DFT results

1. gaseous CBr2I2⁺, doublet, rearranged, cation of: dibromodiiodomethane: ωB97X-D3(BJ) d_min(C–Br) 1.883 Å, d_min(C–I) 2.137 Å